RuAl (space group Pm-3m), randomly placed Sn atoms on Al sites, 25.0 per 100 lattice sites, or 50% of the Al sites, atoms at rest, averaged over directions by LDA + Kubo-Greenwood on PBEsol geometries (remark: the extrapolation to zero broadening is over 20% unsure) → electrical resistivity in the T → 0 limit 4.9 μΩ-cm, specific residual resistivity of the defects ρ_0/c 0.20 μΩ cm per % of sites
hexagonal Ru (ruthenium metal) (space group P63/mmc, #194), random substitution of ruthenium by molybdenum, 6.2 defects per 100 lattice sites, static lattice, directionally averaged by r2SCAN + Kubo-Greenwood on PBEsol geometries → electrical resistivity in the T → 0 limit 7.4 μΩ-cm, specific residual resistivity of the defects ρ_0/c 1.2 μΩ cm per % of sites
Ir (space group Fm-3m), randomly placed W atoms on Ir sites, 12.0 per 100 lattice sites, atoms at rest, averaged over directions by r2SCAN + Kubo-Greenwood on PBEsol geometries (remark: spin-orbit coupling, which is left out, would probably raise it) → electrical resistivity in the T → 0 limit 29.4 μΩ-cm, specific residual resistivity of the defects ρ_0/c 2.4 μΩ cm per % of sites
orthorhombic TiSi2 (titanium disilicide) (space group Fddd, #70), random substitution of titanium by tungsten, 2.9 defects per 100 lattice sites, i.e. 9% of the Ti sublattice, static lattice, directionally averaged by LDA + Kubo-Greenwood on PBEsol geometries (remark: the extrapolation to zero broadening is over 20% unsure) → electrical resistivity in the T → 0 limit 16.4 μΩ-cm, specific residual resistivity of the defects ρ_0/c 5.7 μΩ cm per % of sites
cubic Al3Sc (scandium trialuminide) (space group Pm-3m, #221), random substitution of scandium by molybdenum, 2.9 defects per 100 lattice sites, i.e. 12% of the Sc sublattice, static lattice, directionally averaged by PBEsol + Kubo-Greenwood → electrical resistivity in the T → 0 limit 38.4 μΩ-cm, specific residual resistivity of the defects ρ_0/c 13 μΩ cm per % of sites